First-principles data

AsGa, Zn–vacancy complex (Zn$_{Ga}$–v$_{As}$), charge -1, spin 1/2, about Cs symmetry, nucleus: As with 4 Ga at 2.44 to 2.49 Å, 2.49 Å from the atom with the most spin, mean of 2 alike by HSE (remark: this charge is never the stable one) → eQV_zz/h at the ⁷⁵As nucleus 25.3 MHz, asymmetry of the EFG tensor 0.41, Voronoi spin population of the atom 0.060 electrons, net s-electron spin within the atom's projector augmented-wave sphere 0.006 electrons, site-projected net spin of p character (PAW sphere) 0.023 electrons, N$_d$↑ − N$_d$↓ in the atom's PAW sphere 0.002 electrons